First-principles data

compound & space group & theory & bulk modulus [GPa] \\
\hline
SrMoF6 & P312 & PET-OMat-S (machine-learned potential) & 27 \\
Ca$_{2}$ZnAl$_{6}$ & C2/m, #12 & PET-MAD-S 1.6 (machine-learned potential) & 58 \\